First-principles data

Compound & Symmetry & Method & Result \\
\hline
LaRuSn3 & I4mm, #107 & r2SCAN meta-GGA & absorption of a small sphere in water (400 to 700 nm) 14 μm²/μm³; absorption of a small sphere in water (700 to 1350 nm) 4.4 μm²/μm³ \\
CsAg3Se2 & C2/m, #12 & r²SCAN+rVV10 & elastic constant (C46) 7.1 GPa \\
Ca4Ti4GeSi3O20 & P1, #1 & r2SCAN meta-GGA & mean electron effective mass 2.00 electron masses \\
KNi2O4 & P-1 & r²SCAN+U shifted to the HSE06 gap & calculated onset above band gap 0.23 eV; onset of direct absorption at 10 per μm 3.37 eV; direct absorption at 589 nm 0.00 per μm; efficiency of an ideal solar cell 0.5 μm thick by direct absorption 13.2 % \\
ScAlB4 & Cmmm, #65 & r2SCAN meta-GGA & shear modulus 156 GPa; Young's modulus 368 GPa; Poisson ratio 0.18; density 3.41 g/cm³; hydrostatic bulk modulus 189 GPa; universal anisotropy index 1.1 \\
ScPd15Zn4 & P4/mmm & r2SCAN meta-GGA & interband ε2 (0.5 eV) 128; interband ε2 (0.75 eV) 53; interband ε2 (1 eV) 26; interband ε2 (1.25 eV) 19; interband ε2 (1.5 eV) 18; interband ε2 (2 eV) 21 \\
Y6VO12 & R-3 & r2SCAN meta-GGA & mean Bader basin volume (Y) 12.3 Å³; mean Bader basin volume (V) 6.4 Å³; mean Bader basin volume (O) 14.1 Å³ \\
ZrTi3N & Pm-3m & r2SCAN meta-GGA & shear modulus 69.3 GPa; Young's modulus 181 GPa; Poisson ratio 0.30; density 5.43 g/cm³; hydrostatic bulk modulus 154 GPa; universal anisotropy index 0.44 \\